Simulation summary

At the HSE06 level, Cu₂ZnHfTe₄ [#111] shows a theoretical least direct gap of 2.39 eV, a theoretical band gap with spin-orbit coupling of 2.19 eV, a density of 6.30 g/cm³ and an energy above competing phases of 33 meV/atom. At the HSE06 level, post-perovskite CaPtO₃ (temperature: 300) shows a lattice thermal conductivity along c at 300 K by the Boltzmann equation in HSE06 of 22.60 W/(m K). According to anisotropic Eliashberg theory in r2SCAN, ZrNb2 [P63/mmc] has a superconducting temperature by anisotropic Eliashberg theory in r2SCAN, with any correction for spin-orbit coupling of 7.9 K. According to an optimally tuned hybrid (PBE-based, with a spin-orbit correction), Ba₄Al₆O₁₃ [#186] has a theoretical excess of the least direct gap over the band gap, by the optimally tuned hybrid of 0.00 eV.